Calculated properties

Compound & Functional & Remark & Interlayer binding energy [meV/Å^2] & Interlayer separation [Å] & Interfacial dipole [eV] \\
\hline
Mg(OH)2/GeS vdW heterojunction & r2SCAN+rVV10 & - & 15.2 & 2.34 & -0.295 \\
YOBr on GeBi2Te4 & r2SCAN+rVV10 & - & 11.6 & 3.65 & -0.0987 \\
GaSe on SbI3 & r2SCAN+rVV10 & - & 10.3 & 3.70 & 0.00734 \\
WTe2/HfSSe vdW heterojunction & r2SCAN+rVV10 & unreliable, as it has next to no gap & 15.8 & 3.66 & -0.156 \\